{"formula": "gaseous Pd(guan)2", "case": "guan: N,N'-diisopropyl-2-dimethylamidoguanidinato", "xc": "PBE0-D3(BJ)", "min. d(Pd-N) (central atom–ligand) [Å]": 2.050, "longest Pd-N bond length, centre to ligand [Å]": 2.069, "IAO net atomic charge on the central palladium atom [e]": 0.67, "atoms-in-molecules (AIM) charge of the central Pd atom [e]": 0.72}
{"formula": "Pb", "sg": "Fm-3m", "case": "r2SCAN structure", "xc": "r2SCAN", "product of bulk resistivity and electron mean free path, ρ₀λ, for constant mean free path [×10⁻¹⁶ Ω m²]": 8.18}